DFT results

| crystal | symmetry | case | functional | result | measured |
|---|---|---|---|---|---|
| Mg2 N8 Si5 | Cc | - | r²SCAN | theoretical density 2.97 g cm⁻³; energy above the lowest-energy combination of other phases 56 meV/atom; atomisation energy per atom 5.61 eV atom⁻¹ | - |
| Co1 Mo2 Ni1 Pt3 | Cm | - | r²SCAN | magnetic moment per atom 0.0 μB/atom | - |
| V2CrTcNiAlB4 | Pmm2 | - | HSE | calculated band gap Eg 0.0 eV | - |
| Co1 Mn1 Si2 | P21 | - | r²SCAN | compression modulus 207 GPa | - |
| FrRb2As | Fm-3m | (311) surface | r²SCAN | work function 1.7 eV | - |
| Ni3In2Bi5 | P4/mmm | - | r2SCAN+rVV10 | theoretical density 10.79 g cm⁻³; energy above the lowest-energy combination of other phases 162 meV/atom; atomisation energy per atom 3.20 eV atom⁻¹; D(EF) 0.46 per eV per atom | - |
| Ge1 In2 Ni1 O6 | P-3c1 | - | r2SCAN+U | magnetic moment per atom 0.0 μB/atom | - |
| LiNb2VRh4Sb3Te | P-42m | double counting: fixed, bands: pbesol, kelvin: 600 | PBEsol+DMFT at 600 K with a fixed double counting | magnetic-ion PDOS normalized to the total DOS at the poorer DMFT gap edge (0 when the gap is absent or determined by a wide band) 0.00 % | - |
| Hf1 Ir1 Si1 Te6 | R-3m | - | r2SCAN+rVV10 | magnetic moment per atom 0.0 μB/atom | - |
| K2 Te8 Ti5 | P2/m | - | r²SCAN | atomic volume 29 Å^3/atom | - |
| Fe3ZnAl4 | Im-3m | - | GGA-PBEsol | shear modulus of elasticity 101 GPa; Young's modulus 252 GPa | - |
| Fe2 Mg2 Se5 | Pca21 | - | r2SCAN+rVV10 | enthalpy of formation -0.8 eV atom⁻¹ | - |
| Al3 Li2 Mn1 Na1 O7 | R3m | - | r2SCAN+U | enthalpy of formation -2.8 eV atom⁻¹ | - |
| MgBe6C2N2 | R3m | - | HSE | calculated band gap Eg 1.7 eV | - |
| In1 Se4 Ti2 | Fd-3m | - | r²SCAN | atomic volume 24 Å^3/atom | - |
| Al2 Te3 | C2/m | NSP calculation | r2SCAN+rVV10 | enthalpy of formation -0.5 eV atom⁻¹ | Al2 Te3 (phase not stated): formation enthalpy -78 kcal/mol, or -0.676 eV/atom (298 K, combustion microbomb calorimetry) |
| ScMoO4F | P4/nmm | - | HSE | calculated minimum vertical gap between the valence and conduction bands 4.72 eV; theoretical density 3.58 g cm⁻³; energy above the lowest-energy combination of other phases 29 meV/atom | - |
| Ruddlesden-Popper Ba2ZrS4 | - | - | HSEsol | calculated band gap Eg 1.2 eV | - |
| Ba1 O4 Zn3 | P3121 | - | r²SCAN | magnetic moment per atom 0.0 μB/atom | - |
| Hf1 Os2 Sn1 | Fm-3m | - | r2SCAN+rVV10 | compression modulus 249 GPa | - |
| Au1 Gd2 Pd1 Se5 | P21/m | - | r2SCAN+rVV10 | atomic volume 22 Å^3/atom | - |
| Al1 Li2 S8 V3 | C2/m | - | r²SCAN | largest atom-resolved magnetic moment 1.32 Bohr magnetons; spontaneous magnetization 0.19 T; magnitude of the spin polarisation P at the Fermi energy 100 %; energetic preference for ferromagnetism over the lowest-lying alternative ordering 5.7 meV per magnetic atom | - |
| Mg6CoFe16CrO31N | P1 | - | r²SCAN | magnetic moment per atom 0.9 μB/atom | - |
| La1 O4 V1 | I41/a | - | r²SCAN | theoretical density 5.22 g cm⁻³; atomisation energy per atom 6.60 eV atom⁻¹ | - |